Computed values

## thermal ALD of Ru on Ru(0001) using RuCp2/O$_{2}$/H$_{2}$ cycles, doses: 10 Pa for 2 s then 100 Pa for 10 s then 100 Pa for 10 s, with 5 s purges
a mean-field microkinetic model on optB88-vdW//rev-vdW-DF2 (worse than guessing on published processes) results
remark: this model missed its lab check; the model has no sink for the precursor's carbon, so any that stays limits growth; self-limited growth
net Ru atom uptake per ALD cycle at 300 °C: 2.0 atoms/nm²
net Ru atom uptake per ALD cycle at 400 °C: 1.8 atoms/nm²